Simulation summary

| Crystal | Space group | Case | Functional | Remark | Result |
|---|---|---|---|---|---|
| CaAuInGa | C2/m, monoclinic | at 1.5 GPa | r2SCAN meta-GGA | without LO-TO splitting | ω_max(Γ) 209 cm^-1 |
| WVSiGe | Pmm2, orthorhombic | - | v2-sregTM | - | DOS within ~0.2 eV of EF 0.630 states/eV per atom |
| SrPdZnGa | R3m, rhombohedral | - | PET-OMat-S (machine-learned potential) | - | ΔHf -0.52 eV atom⁻¹ |
| BaSr | Fd-3m, cubic | - | WC | - | calculated E_gap 0.00 eV |
| Ba2SrMg2Sb4 | C2/m, monoclinic | - | DFT (PBEsol) | - | ΔHf -0.89 eV atom⁻¹ |
| CsCa4As3 | P4/mmm, tetragonal | - | r2SCAN meta-GGA | - | mh* (harmonic average over directions) 0.505 m_0 |
| HgCd4SeTe4 | R3m, rhombohedral | - | DFT (PBEsol) | - | softest optical mode frequency at q = 0 (negative if unstable) 18.16 cm^-1 |
| CuMn2As2O8 | P-1, triclinic | - | LDA+U | doubtful | largest atomic spin magnetic moment 4.491 μB |
| Ga2AlNP2 | Imm2 | -3% biaxial strain in the (001) plane | HSE06 hybrid DFT | - | calculated direct band gap 0.875 eV |
| AuCu2SiS4 | I-42m, tetragonal | - | DFT (PBEsol) | - | DOS within ~0.2 eV of EF 0.650 states/eV per atom; GH 27.52 GPa; polycrystalline Young's modulus (Hill) 75.15 GPa; elastic stiffness c11 117.4 GPa; elastic stiffness c12 90.39 GPa; elastic stiffness c13 78.80 GPa |
| Pd2NiSn | Fm-3m, cubic | on the lattice of Pd2AgSn | HSE06 hybrid DFT | - | DOS within ~0.2 eV of EF 0.555 states/eV per atom; spin polarization near the Fermi level -42.09 %; largest atomic spin magnetic moment 0.996 μB |
| Pd2Cu2Sn | I4mm, tetragonal | - | DFT (PBEsol) | without LO-TO splitting | ω_max(Γ) 191 cm^-1 |